compound, space group, system, method, remark, result
"disordered RuO2 layer on Ru(0001), with 3.8 OH per nm² (a model of ruthenium's native oxide)", -, "reaction O-H* + WF6 → O-WF5* + HF, 1.57 nm² cell", rev-vdW-DF2//r2SCAN+rVV10, r2SCAN+rVV10 missed its lab check on barriers; a lower path may exist; its electronic state is in doubt; one patch of a glass that a learned potential made, ΔE‡ relative to the separated reactants -0.03 eV
α-cristobalite SiO₂(101) at a single-silanol coverage of 4.9 groups/nm², -, "etch step (*O)2SnF2 + HF(g) + H2O(g) → (*O)SnF3···*OH + H2O(g) (HF adding across the Sn-O back bond, with H2O as the proton's relay; once the site has reacted with 1 HF; Sn in place of the reacting Si atom; the site also has a dative bond to *OH), 1.63 nm² supercell", r2SCAN+rVV10, "not checked against measurements; a lower adsorbed state, with the proton already passed, may exist", coadsorption energy E_coads of both reactant molecules (negative = bound) -1.61 eV
Al/Rh-terminated RhAl(110) with adsorbed Rh(C₂H₅), -, -, r2SCAN+rVV10//rev-vdW-DF2, the same calculation in rev-vdW-DF2 missed its lab check, "reaction energy of formation from solid rhodium, gaseous CH₄ and gaseous H₂ 1.92 eV"
"bare NiSi(010), in the setting Pnma, whose b is the shortest axis", -, "Cl atom (bonded to S, and to Ni of the surface; one of 2 alike) of intact adsorbed SOCl2, coverage 0.89 per nm²", r2SCAN ΔSCF on r2SCAN+rVV10 geometries, "not checked against measurements; the thin slab distorts; the surface is metastable, as it has a lower form; at best metastable, as a reacted form is lower", "Cl 2p3/2 XPS chemical shift referenced to Cl bonded to S in the free SOCl₂ molecule after addition of the adsorbate-free surface's work function -3.62 eV; initial-state term of ΔEB(Cl 2p3/2) relative to Cl attached to S in SOCl₂ gas, after adding the work function Φ of the adsorbate-free surface -0.69 eV; Cl 2p3/2 final-state shift (screening part only) vs. S-bonded Cl in SOCl₂(g), after adding the adsorbate-free surface work function -2.93 eV"
bare W(110), -, "reaction Hf(MeCp)2Me(OMe) → Hf(MeCp)2(OMe)* + Me* (Hf(MeCp)2Me(OMe) = methoxo(methyl)bis(methylcyclopentadienyl)hafnium) at a full inhibitor layer of acetylacetone (enol) (bound by Hacac → C5H7O2* + ½ H2; 2.7 per nm²), less one molecule per cell,, 1.48 nm² cell, gas at 10 Pa", transition-state theory on optB88-vdW//r2SCAN+rVV10, "not checked against measurements; no saddle was found; the product can fall back, so it assumes a further step that takes 1 s; the products lie above the transition state; with estimated vibrations", "base-10 logarithm of the per-site net rate in s⁻¹ at 150 °C, assuming no competing reactions -13.6; base-10 logarithm of the per-site net rate in s⁻¹ at 250 °C, assuming no competing reactions -13.8; base-10 logarithm of the per-site net rate in s⁻¹ at 350 °C, assuming no competing reactions -14.4"
a free-standing (111) film of 2 cation layers cut from monoclinic (P21/c) HfO2, -, "in-plane lattice relaxed, with areas as cut, bare", r2SCAN+rVV10, "not checked against measurements; the film left that phase as it relaxed, and what it became depends on the search", slab energy in excess of the bulk crystal divided by the total area of both surfaces 1.158 J m-2; ΔE_tot w.r.t. the bulk P21/c phase 877.7 meV per cation; magnitude of the vacuum-level step across the film 0.00 eV
gas-phase reaction InMe2(hfac) → InMe2 + hfac, -, hfac: hexafluoroacetylacetonato, ωB97M-V//PBE0-D3(BJ), not checked against measurements, bond dissociation enthalpy (BDE) at 298 K 431.2 kJ mol⁻¹; Gibbs energy change on reaction at 298 K and 1 bar 371 kJ mol⁻¹; Gibbs energy change on reaction at 500 K and 1 bar 327 kJ mol⁻¹; Gibbs energy change on reaction at 700 K and 1 bar 284 kJ mol⁻¹
Al(CH₃)₂F(a) → Al(CH₃)₂(a) + F(a) on the Al-terminated (110) face of Al₃Ti, -, -, harmonic transition-state theory on optB88-vdW//rev-vdW-DF2, the same calculation in rev-vdW-DF2 missed its lab check on barriers; further bonds break past the saddle, "log10 of the forward rate constant in s⁻¹ at 200 °C 6.4; log10 of the forward rate constant in s⁻¹ at 300 °C 7.6; log10 of the forward rate constant in s⁻¹ at 400 °C 8.4; log10 of the site-normalized backward rate constant in s⁻¹ at unit coverages, 300 °C 10.5; log10 of the reactive sticking probability at 300 °C 0.0"
"Si0.5Ge0.5(100)-(2×1), with one Cl on each dimer atom, after adsorbing 1.6 O per nm²", -, 1.23 nm² cell, r2SCAN+rVV10, "a rebuilt layer, which a real surface needn't reach; from a provisional projection; one random arrangement of the alloy", mean O-Si ICOHP (added O bonded to 1 Ge and 1 Si) -9.07 eV; mean O-Si bond order ICOBI (added O bonded to 1 Ge and 1 Si) 0.83; mean O-Ge ICOHP (added O bonded to 1 Ge and 1 Si) -6.84 eV; mean O-Ge bond order ICOBI (added O bonded to 1 Ge and 1 Si) 0.72
"Si-O bond breaking by H2O, with assistance from H₃PO₄, in the water-solvated Si(OH)₃-OSi(OH)₃ cluster model of SiO₂", -, "associative pathway, 3 additional explicit waters, etchant concentration 1 mol/L", ωB97M-V/SMD//B3LYP-D4, this method missed its lab check; the change with temperature is unreliable; a lower path may exist, Gibbs energy of activation at 80 °C taken as the largest increase from the reactants or any preceding minimum 103.8 kJ mol⁻¹; decadic logarithm of the Eyring–Polanyi rate per bond in s⁻¹ at 80 °C with etchant at 1 mol dm⁻³ -2.5; Gibbs energy of activation at 160 °C taken as the largest increase from the reactants or any preceding minimum 122.9 kJ mol⁻¹; decadic logarithm of the Eyring–Polanyi rate per bond in s⁻¹ at 160 °C with etchant at 1 mol dm⁻³ -1.9
the transition state of the gas-phase protolysis IrF6 + HI → IrF5I + HF, -, "quartet path, step 2 of 2", ωB97X-D3(BJ), -, distance between the H and F atoms that become bonded in the reaction 0.95 angstrom; MBO of the H–F bond that forms in the reaction 0.87
zincblende aluminum phosphide, F-43m, "Sb-on-Al substitution, neutral charge state", r2SCAN + T-matrix, not checked against measurements, phonon frequency at the scattering resonance 1.5 THz
cubic boron arsenide, -, "C-on-As substitution, [defect] = 1×10²⁰ cm⁻³, q = -1, ignoring scattering from mobile carriers", HSE06 (partly with r2SCAN force constants) + T-matrix and Boltzmann transport, "the same calculation in r2SCAN missed its lab check on dopants that give free carriers; from a small supercell, whose images affect the defect strongly", "κL (300 K, boundary MFP 20 nm) 19.9 W m⁻¹ K⁻¹; κL (300 K, boundary MFP 100 nm) 57.9 W m⁻¹ K⁻¹; κL (300 K, boundary MFP 1000 nm) 136 W m⁻¹ K⁻¹"
gaseous AsI, -, name: arsenic monoiodide, B2GP-PLYP-D3(BJ)//ωB97X-D3(BJ), not checked against measurements, IE_v 8.37 eV; AIE 8.35 eV; adiabatic electron affinity Eea 1.43 eV
"α-Al₂O₃(0001) (hydroxylated, bridging OH: 15.3 nm⁻²)", -, "band of the Al-O stretch of OH bonded to two Al (mixed with the motion of the slab's own bonds; one mode per cell) at the reacting site before the step O-HfCl3* + H2O → O-HfCl2(OH)* + HCl (earlier: HfCl4 binds at O-H and loses Cl as HCl), 1.4 nm² supercell", r2SCAN+rVV10, -, "mean bond distance of the stretching bonds 1.801 angstrom; interatomic force constant along the bond axis, from the Cartesian Hessian 11.8 eV/Å²"
elementary step CHNH* → CNH* + H* on the Si-terminated (011) surface of PtSi (axes b < a < c), -, -, harmonic transition-state theory on r2SCAN+rVV10//rev-vdW-DF2, the same calculation in rev-vdW-DF2 missed its lab check on barriers, "log10 of the forward rate constant in s⁻¹ at 200 °C -1.0; log10 of the forward rate constant in s⁻¹ at 300 °C 1.7; log10 of the forward rate constant in s⁻¹ at 400 °C 3.7; log10 of the site-normalized backward rate constant in s⁻¹ at unit coverages, 300 °C 4.1"
Si₃N₄/Al₀.₂₅Ga₀.₇₅N system (polar Al₀.₂₅Ga₀.₇₅N orientations), -, N atom (bonded to 3 Si at 1.69 to 1.83 Å; 2.6 Å from the defect's centre; 5.1 Å into the amorphous Si3N4 from the interface at the metal face (0001) of Al0.25Ga0.75N) at an N dangling bond (backed by two Si) (charge 0; spin moment 1 μB; 3.3 Å into the amorphous Si3N4 from the interface at the metal face (0001) of Al0.25Ga0.75N) in a stack, r2SCAN ΔSCF on HSE06 geometries, atoms' shifts narrowly missed their lab check; one small model of the interface; the mean of any spin-split line; includes this model's interface dipole, N 1s BE shift (reference: mean line position inside defect-free Al₀.₂₅Ga₀.₇₅N) 0.12 eV
4-atom Ta nanocluster on a single-layer 1T-HfS₂ nanosheet, -, "lowest-lying isomer found, unreacted with the support", HSE06+D3(BJ)//r2SCAN+rVV10, the same calculation in r2SCAN+rVV10 missed its lab check; rests on an intact structure that is metastable against reacting with the surface; the program warned about an electronic state, "island binding energy per atom with respect to well-separated adatoms (> 0 if bound) 0.34 eV; average energy per atom needed to remove all atoms of the cluster from the surface to vacuum as free atoms 5.55 eV; fragmentation energy, N → 2 + 2 atoms, both fragments adsorbed 3.41 eV"
surface reaction CH₂CHCO_ads → CH₂CCO_ads + H_ads on single-crystal Rh(111), -, -, RPBE//rev-vdW-DF2, -, energy barrier for the surface reaction from the adsorbed initial state 0.73 eV
"bare CoSi2(111), ending in a Si-Co-Si trilayer", -, "C atom (bonded to 2 H, O and C) of intact adsorbed EtOH, coverage 0.91 per nm²", r2SCAN ΔSCF on r2SCAN+rVV10 geometries, not checked against measurements, "core-level C 1s binding-energy shift (relative to C bonded to 2 H, O and C in gaseous EtOH, after adding the adsorbate-free surface's work function) -0.19 eV; initial-state part of the C 1s shift (relative to C bonded to 2 H, O and C in gaseous EtOH, after adding the adsorbate-free surface's work function) 2.29 eV; final-state (screening) part of the C 1s shift (relative to C bonded to 2 H, O and C in gaseous EtOH, after adding the adsorbate-free surface's work function) -2.48 eV"
gaseous HfO2⁺, -, "doublet, cation of: hafnium dioxide", ωB97X-D3(BJ), -, zero-point energy EZP 0.112 eV
gaseous Nb(NtBu)Cl, -, name: (tert-butylimido)chloroniobium, ωB97M-V//ωB97X-D3(BJ), -, spin degeneracy of the electronic ground state 3
reaction Ti(C6H6)2* → Ti(cyclo[CCHCHCHCHCH])(C6H6)* + H* on Al-terminated γ-TiAl(110), -, -, r2SCAN+rVV10//rev-vdW-DF2, "the same calculation in rev-vdW-DF2 missed its lab check; the energy of spin polarization is rev-vdW-DF2's; the barrier may be too low, as DFT didn't follow the whole path; the slab's lower magnetic state isn't used", "energy barrier for the surface reaction from the adsorbed initial state 0.74 eV; Ea,app (from the gas-phase reactant) -0.01 eV"
"Y/Nb co-substituted ZrO₂ (monoclinic, P21/c) with cation fractions of 6.25% and 6.25%, respectively", -, "fully relaxed Zr₂₈Y₂Nb₂O₆₄ supercell, one special quasi-random structure", r2SCAN+rVV10, -, average QTAIM atomic charge of Y 2.24 e; average QTAIM atomic charge of Zr 2.68 e; average QTAIM atomic charge of Nb 2.88 e; average QTAIM atomic charge of O -1.33 e
polar orthorhombic (Pca21) Hf0.5Zr0.5O2 with Ca on 3.12% of the cation sites and compensating vacancies on 1.56% of the O sites, -, "(111) film at 0% biaxial strain, one quasi-random Zr16Hf15CaO63 cell", DFT-LDA, not checked against measurements, calculated VBM–CBM gap (counting any defect levels) 3.53 eV
amorphous Ga-Zn oxide (Ga:Zn = 1:5), -, "O vacancy (charge +1; the missing O was bonded to 2 Ga and 1 Zn; nearest metals Ga at 1.6 Å, Zn at 2.0 Å, Ga at 2.9 Å, Zn at 3.0 Å and Ga at 3.4 Å)", HSE06 hybrid DFT, not checked against measurements; a learned potential made the glass, ΔE vs. the mean of the q+1 and q−1 charge states (state q never stable if ΔE > 0) 0.84 eV
a bilayer of α-In2Se3-type In2S3 (fourfold side down) on α-In2Se3-type In2S3 (fourfold side up) sliding from AcBbA BaAcB to AcBbA CbBaC stacking, -, "sites lettered from the bottom, anions in capitals", r2SCAN+rVV10, not checked against measurements, magnitude of the electrostatic potential step across a lone α-In2Se3-type In2S3 layer on this lattice 1.64 V
polar orthorhombic ZrO₂ (space group 29) with a cation-site Sn fraction of 6.25%, -, "cell relaxed to zero stress, single Zr₃₀Sn₂O₆₄ SQS, all units switched together via the tetragonal structure", r2SCAN meta-GGA, the same calculation in r2SCAN+rVV10 missed its lab check; real films switch at far lower fields, "ideal coercive field from the steepest point of the switching energy profile, forward 10.0 MV/cm; intrinsic coercive field from the maximum slope of the switching path, backward 10.5 MV/cm"
dicobalt hexacarbonyl tert-butylacetylene adsorbed on β-Si3N4(0001) with 6.0 F and 6.0 NH per nm², -, "molecular adsorption, coverage 0.67 nm⁻²", r2SCAN+rVV10, -, sum of the net atomic Bader charges over the adsorbate 0.02 e; vacuum level shift upon adsorption 0.11 eV
monolayer GeS in the SnS structure, -, "under +2% biaxial strain, homogeneous polarization switching with fixed lattice constants", DFT (PBEsol), not checked against measurements, ferroelectric switching barrier 119.74 meV per 4-atom cell
gallium phosphide, -, "H–Zn complex (Hᵢ–Zn(Ga)), charge 0, C3v symmetry, local vibrational mode: the highest of 4, mainly a stretch of P-H", r2SCAN meta-GGA, -, mode kinetic energy fraction on the defect H 0.97; mode KE fraction on one P (1.41 Å from defect H) 0.03; angular deviation from ⟨111⟩ of the motion of the hydrogen atom in the defect 0 degrees
conversion of SiO* to O* + Si* on a δ-Ni₂Si(100) slab terminated by its Ni layer (bulk axes b < a < c), -, -, harmonic transition-state theory on optB88-vdW//rev-vdW-DF2, the same calculation in rev-vdW-DF2 missed its lab check on barriers; the surface itself rearranges, "log10 of the site-normalized backward rate constant in s⁻¹ at unit coverages, 300 °C 8.0"